{"compound": "diamond cubic Si", "space_group": "Fd-3m", "system": "interstitial Nb, charge 0, spin 1/2, about C3v symmetry, nucleus: Si with 4 Si at 2.35 to 2.36 Å, 6.09 Å from the atom with the most spin, mean of 6 alike", "method": "r²SCAN on HSE06 geometries", "remark": "sensitive to the k-mesh; the isotropic part lacks core polarization", "²⁹Si Fermi contact term [MHz]": -7.26, "anisotropic ²⁹Si hyperfine constant b (A∥ = a + 2b) [MHz]": -0.57}
{"compound": "α-quartz SiO2", "space_group": "P3221", "system": "interstitial Pt, charge +1, spin 1/2, about C2 symmetry, nucleus: Si with 4 O at 1.59 to 1.67 Å, 2.78 Å from the atom with the most spin, mean of 2 alike", "method": "r²SCAN on HSE06 geometries", "remark": "the isotropic part lacks core polarization", "²⁹Si Fermi contact term [MHz]": 3.24, "anisotropic ²⁹Si hyperfine constant b (A∥ = a + 2b) [MHz]": -0.43}